## TiSi<sub>2</sub>O<sub>6</sub> (P-31m)
r2SCAN results
mean atomic volume: 8.6 Å3/atom

## Ca<sub>2</sub>Sb<sub>2</sub>O<sub>7</sub> (calcium pyroantimonate) (C2/m)
PBEsol results
remark: without LO-TO splitting
highest phonon wavenumber at q = 0 (without LO–TO splitting): 818 cm⁻¹

## Ca<sub>4</sub>SeTe<sub>3</sub> (Cmmm)
mBJ results
hole effective mass m<sub>h</sub>* harmonically averaged over directions: 0.450 mₑ

## TiMo2Se6 (P3m1), -0.5% biaxial strain in the (0001) plane
HSE06+D3(BJ) results
computed bandgap energy: 0.00 eV

## GaAlSb<sub>2</sub>O<sub>8</sub> (P2), -1% biaxial strain parallel to (001)
r2SCAN results
longest center-to-vertex distance in the O coordination polyhedron: 2.051 angstrom
out-of-plane strain normal to (001): 0.707 %

## MgHg3SeTe3 (R3m)
HSEsol results
computed bandgap energy: 0.33 eV

## AlTi<sub>2</sub>Si (P4/mmm)
HSE06 results
Debye characteristic temperature from elastic data: 627.6 K

## WHfCrN<sub>3</sub> (P3m1)
TM results
E<sub>form</sub>: -0.73 eV/atom

## W<sub>2</sub>TaN<sub>3</sub> (P31m)
r2SCAN results
E<sub>form</sub>: -0.35 eV/atom

## ZnLaCaSbO<sub>6</sub> (Cm)
r2SCAN results
remark: doubtful
hole effective mass m<sub>h</sub>* harmonically averaged over directions: 0.972 mₑ

## Zn<sub>2</sub>SnMg<sub>2</sub>O<sub>5</sub> (R3m)
MACE-MPA-0 (machine-learned potential) results
mean atomic volume: 13.4 Å3/atom

## BiAg<sub>5</sub>Ba<sub>2</sub>Se<sub>5</sub>S (Cm)
SevenNet-0 (machine-learned potential) results
mean atomic volume: 26.6 Å3/atom